First-principles data

[r2SCAN+rVV10] monoclinic C6H15N3O9 (P21): electron effective mass = 22.00 m₀
[r2SCAN+rVV10] rhombohedral SrPuCl6 (R-3): electron effective mass = 38.00 m₀
[r2SCAN+rVV10] Sr4P2O (Cmce): electron effective mass = 0.36 m₀
[r2SCAN+U] orthorhombic Rb2CoAuO4 (Amm2): electron effective mass = 9.30 m₀
[r2SCAN meta-GGA] monoclinic NaLiZn2H6 (C2/c): electron effective mass = 0.43 m₀
[r2SCAN meta-GGA] rhombohedral K2PbBe2F8 (R-3m): electron effective mass = 1.40 m₀
[r2SCAN meta-GGA] monoclinic Sm5Ir2O12 (C2/m): electron effective mass = 34.00 m₀
[r2SCAN+U] Cu3Mo4O12 (R-3): electron effective mass = 0.55 m₀